{"compound": "YAlCO", "space_group": "R-3m", "system": "As substituting for C, 1 in 8", "method": "r²SCAN", "calculated widest gap near the Fermi level [eV]": 0.618, "calculated gap between filled and empty levels [eV]": 0.000}
{"compound": "(101) tetragonal vanadium dioxide surface", "space_group": "I4/m", "system": "8.1 Å film", "method": "HSE06", "remark": "doubtful", "ionization energy [eV]": 6.0}